Calculations on SrPbHfTiO6 in No. 25 (under uniaxial strain of -3.6% in the [100] direction) with PBEsol yield an electron band mass of 0.83 mₑ.